Formula  Case  Theory  Remark  Total segregation energy divided by the number of antisite atoms (from substitutional sites in bulk NiSi, negative if bound) [eV]
Ni substituting for Si at the asymmetric 104° grain boundary (2 -3 5)/(-1 0 -1) in MnP-type NiSi  most favorable arrangement found at an antisite density of 1.58 nm⁻²  DFT (PBEsol)  not checked against measurements; may depend on the cell's size  -1.93